Simulation summary

We ran HSE06 on r²SCAN+rVV10 geometries on Ti-doped t-HfO2 (P42/nmc, 12.5% Ti on cation sites) (clamped to the polar phase's (001) plane at 0% biaxial strain, in its own lowest orientation, one quasi-random Hf28Ti4O64 cell) (remark: not checked against measurements; the tetragonal cell is distorted, and is tetragonal only on average) and found that its highest occupied energy level vs. that of the ferroelectric Pca2_1 film, aligned on the anions is -0.13 eV and its CBM relative to the polar Pca21 film's CBM, anion-aligned is 0.23 eV.

We ran HSE06 on r²SCAN+rVV10 geometries on HfO2 (polar orthorhombic Pca2₁) doped with In on 6.25% of the cation sublattice and charge-balanced by vacancies on 1.56% of O sites (clamped to the polar phase's (001) plane at 0% biaxial strain, in its own lowest orientation, one quasi-random Hf30In2O63 cell) (remark: not checked against measurements) and found that its highest occupied energy level vs. that of the ferroelectric Pca2_1 film, aligned on the anions is 0.00 eV and its CBM relative to the polar Pca21 film's CBM, anion-aligned is 0.00 eV.

When polar orthorhombic (Pca21) Hf0.5Zr0.5O2 with Er on 6.25% of the cation sites and compensating vacancies on 1.56% of the O sites (clamped to the polar phase's (001) plane at 0% biaxial strain, in its own lowest orientation, one quasi-random Hf15Zr15Er2O63 cell) is calculated with HSE06 on r²SCAN+rVV10 geometries (remark: not checked against measurements; 4f levels left out), the highest occupied energy level vs. that of the ferroelectric Pca2_1 film, aligned on the anions is 0.00 eV and the CBM relative to the polar Pca21 film's CBM, anion-aligned is 0.00 eV.

We ran HSE06 on r²SCAN+rVV10 geometries on antipolar orthorhombic (Pbca) Hf0.5Zr0.5O2 with Ba on 3.12% of the cation sites and compensating vacancies on 1.56% of the O sites (clamped to the polar phase's (001) plane at +1% biaxial strain, in its own lowest orientation, one quasi-random Zr16Hf15BaO63 cell) (remark: not checked against measurements) and found that its highest occupied energy level vs. that of the ferroelectric Pca2_1 film, aligned on the anions is -0.07 eV and its CBM relative to the polar Pca21 film's CBM, anion-aligned is 0.11 eV.